Compound, System, Method, Remark, Result
"1,3-cyclohexadiene molecule adsorbed on the (111) surface of platinum", "chd: 1,3-cyclohexadiene", RPBE//rev-vdW-DF2, the same calculation in rev-vdW-DF2 missed its lab check, adsorption energy (negative if bound) -0.74 eV; formation energy (against CH4(g) and H2(g)) 6.52 eV
amorphous In-Zn oxide (In:Zn = 2:1), "Zn atom (bonded to 4 O; 3.72 Å from the defect) at interstitial H (charge -1; as H on metal; nearest metals In at 1.7 Å, Zn at 1.8 Å, In at 2.1 Å, In at 3.3 Å and In at 3.4 Å)", r²SCAN, such values missed their lab check; a learned potential made the glass; usually not the lowest form at this charge, quadrupole coupling C_Q of ⁶⁷Zn 41.8 MHz; field-gradient asymmetry η 0.03
4-atom Pd cluster on α-cristobalite SiO2(101) at 4.9 F nm⁻², "lowest form found, unreacted with the surface", r2SCAN+rVV10, this method missed its lab check; this method wrongly makes the bulk metal magnetic, energy per atom relative to the bulk metal 2.29 eV
splitting of surface-bound SiCl4 into adsorbed SiCl3 and one chlorine adatom on the silicon-terminated (112) face of tetragonal WSi2 precovered with 2.4 oxygen atoms per square nanometer, 1.24 nm² cell, rev-vdW-DF2, "this method missed its lab check on clean surfaces' barriers; the surface itself rearranges; the layer has a lower arrangement that the search missed; counts from the reactant's rearranged layer; the top may be too high, as its layer is in a higher form than the reactant's", reverse activation barrier from the separately adsorbed products 2.49 eV